{"compound": "P42/nmc-phase ZrO2 whose cation sites are 18.8% Dy and whose O sites are 4.69% vacant, the vacancies compensating the dopant", "system": "fully relaxed, single Zr26Dy6O61 SQS", "method": "DFT-HSE06", "remark": "not checked against measurements; the tetragonal cell is distorted, and is tetragonal only on average; nearer to cubic than to tetragonal; 4f levels left out", "calculated E_gap (counting any defect levels) [eV]": 5.42}
{"compound": "Al-doped wurtzite Ga0.75Sc0.25N with Al on 16.7% of cation sites", "system": "zero stress, one Ga28Sc12Al8N48 SQS supercell, coherent switching path through the planar layered-hexagonal structure", "method": "HSE06 on r2SCAN+rVV10 geometries", "calculated E_gap (at the transition state) [eV]": 3.02}
{"compound": "wurtzite AlN with B on 25% of the cation sites, with the dopants filling whole columns along c", "system": "stress-free, Al36B12N48 cell, uniform polarization reversal through the layered hexagonal structure", "method": "HSE06 on r2SCAN+rVV10 geometries", "calculated E_gap (at the transition state) [eV]": 2.88}
{"compound": "(Ta, N) co-doped anatase TiO2 (1 Ta_Ti + 1 N_O in 8 f.u.)", "system": "lowest-energy config. found, stress = 0, SG Cm", "method": "DD-PBE0 on r2SCAN+rVV10 geometries", "remark": "not checked against measurements", "calculated E_gap [eV]": 2.67}
{"compound": "antipolar orthorhombic (Pbca) Hf0.5Zr0.5O2 with Mg on 6.25% of the cation sites and compensating vacancies on 3.12% of the O sites", "system": "stress-free, one quasi-random Hf15Zr15Mg2O62 cell", "method": "HSE06 on r2SCAN+rVV10 geometries", "remark": "not checked against measurements", "calculated E_gap (counting any defect levels) [eV]": 5.37}
{"compound": "P42/nmc La:ZrO2 (6.25% La on the cation sublattice, 1.56% compensating V_O on the O sublattice, dopants filling adjacent (010) cation planes in sequence, indexed in the polar-phase cell)", "system": "fully relaxed Zr30La2O63 supercell", "method": "DFT-PBEsol", "remark": "not checked against measurements", "calculated E_gap (counting any defect levels) [eV]": 3.86}
{"compound": "AbC/AcB structure of antiparallel (AP) bilayer ZrSe2", "system": "under a normal load of 1 GPa, stacking sequence read from the bottom, uppercase = anion", "method": "optB86b-vdW", "remark": "not checked against measurements", "calculated E_gap [eV]": 0.32}
{"compound": "(Zn, Si)-codoped Al0.75Sc0.25N in the rocksalt structure (2.08% and 2.08% of cation sites, respectively)", "system": "fully relaxed, single Al34Sc12SiZnN48 SQS", "method": "HSE06 on r2SCAN+rVV10 geometries", "remark": "this method missed its lab check", "calculated E_gap (counting any defect levels) [eV]": 2.97}